First-principles data

bare Ru(0001), Ge atom (in ClGe; bonded to Cl, and to 3 Ru of the surface) of reacted GeCl4 (split into ClGe (on Ru) and 3 × Cl (on Ru)), coverage 0.99 per nm²; r²SCAN on r²SCAN+rVV10 geometries (remark: other products may be lower); Bader charge of Ge (ground state) 0.59 e; Bader charge of Ge (with the core hole, counting its charge) 0.33 e; adsorbate's gain of Bader electrons with the core hole (which overstates the charge transfer) 1.19
N-covered Ir(111) at a coverage of 5.2 N atoms/nm², starting from the clean surface, cell area 0.76 nm²; r²SCAN+rVV10 (remark: from a provisional projection); mean N-Ir ICOHP (added N bonded to 3 Ir, in an hcp hollow) -5.10 eV; mean N-Ir bond order ICOBI (added N bonded to 3 Ir, in an hcp hollow) 0.72
pair of neutral Cr and Au atoms in vacuum, pair energy minus the sum of the isolated-atom energies, lowest state found; scalar-relativistic ωB97M-V (remark: not checked against measurements); interaction energy (2.2 Å apart) -1.463 eV
gaseous CHBr, name: bromomethylene; PBE0-D3(BJ)//ωB97X-D3(BJ) (remark: not checked against measurements; a ground state's spin is unsure); vertical electron affinity 1.32 eV; adiabatic electron affinity 1.59 eV
substitutional defect (CH₃)_Se in an unsupported 2H-WSe₂ monolayer; HSE06 (remark: the same atoms are lower as another defect; such sites, shapes and spins missed their lab check); net spin moment (charge +1) 0.0 μB; net spin moment (charge 0) 1 μB; net spin moment (charge -1) 0.0 μB
gaseous MoBr5, name: molybdenum pentabromide; binary-encounter-Bethe (BEB) theory on Hartree-Fock orbitals with an ωB97M-V threshold (remark: not checked against measurements; its ionization threshold is unsure; Hartree-Fock's electronic state may differ from DFT's); total electron-impact ionization cross section at 10 eV 0.0885 Å²; total electron-impact ionization cross section at 12 eV 0.827 Å²; total electron-impact ionization cross section at 15 eV 3.94 Å²; total electron-impact ionization cross section at 20 eV 10.0 Å²; total electron-impact ionization cross section at 30 eV 17.1 Å²; total electron-impact ionization cross section at 50 eV 22.2 Å²
the gas-phase dissociative electron attachment e⁻ + HiPr-amd → CH3CHNHC(CH3)NCH(CH3)2 + CH3⁻, parent molecule: N,N'-diisopropylacetamidine; r²SCAN-D4//ωB97X-D3(BJ) (remark: not checked against measurements); thermochemical threshold energy at 0 K 3.20 eV
amorphous SiC:H with a hydrogen content of 42 at.% (simulation cell Si₄₀C₄₄H₆₀), reaction Si-C + H2 → Si-H + H-C of one molecule with one Si-C bond, at one 2.1 Å bond picked for a low product, with the attacked Si bonded to 4 C, and the leaving C to 4 Si at angles of 98°, 109° and 128° to the bond; PBE0-D3(BJ) on r²SCAN+rVV10 geometries (remark: the glass is a bond-switching model); calculated gap of the cell at Γ (before the molecule comes) 4.32 eV; calculated gap of the cell at Γ (with the molecule beside it, before it reacts) 4.34 eV; calculated gap of the cell at Γ (at the transition state) 3.67 eV; calculated gap of the cell at Γ (in the product) 4.35 eV